FeAlGe (space group I4mm)
functional: LDA
cell volume per atom: 12.4 Å³ per atom

ordered CuIn0.5Al0.5S0.5Se1.5 (space group No. 1)
functional: HSE
cell volume per atom: 22.4 Å³ per atom